tetragonal Ti₂NbTl (P4/mmm, No. 123), temperature: 300 by r²SCAN → Γ_4ph/Γ_total of heat-carrying phonons at 300 K (r2SCAN, BTE) 6.4 %, thermal-conductivity-weighted median phonon mean free path at 300 K from r2SCAN BTE calculations 41.0 nm